Computed values

## PbSnTe2 [P4/mmm]
PBEsol results
remark: doubtful: the cell and its end members may not have kept one structure
ΔE_mix vs. Fm-3m SnTe and Fm-3m PbTe: 6.980 meV per atom